Computed values

Calculations on C8H15Cl3HgN2 [No. 9] with r2SCAN+rVV10 yield a formation energy of -0.27 eV per atom.
Calculations on CaCu2In3 [Cmcm] with DFT-r2SCAN yield a bulk elastic modulus of 58 GPa.
Calculations on VNiRhIr [Pmmm] with DFT-r2SCAN yield a Ni quadrupolar coupling constant C_Q (absolute value) of 3.41 MHz, a highest nuclear quadrupole resonance frequency of nickel of 1.71 MHz, an electric field gradient V_zz at Rh of 4.88 ×10²¹ V/m² and a Rh quadrupolar asymmetry parameter η_Q of 0.39.
With r2SCAN+U, we obtain for ilmenite-type MnNiO3 [No. 148] a Mn quadrupolar coupling constant C_Q (absolute value) of 6.45 MHz, a highest nuclear quadrupole resonance frequency of manganese of 1.94 MHz, an electric field gradient V_zz at O of -6.45 ×10²¹ V/m², an O quadrupolar asymmetry parameter η_Q of 0.09, an O quadrupolar coupling constant C_Q (absolute value) of 3.99 MHz and a highest nuclear quadrupole resonance frequency of oxygen of 1.20 MHz.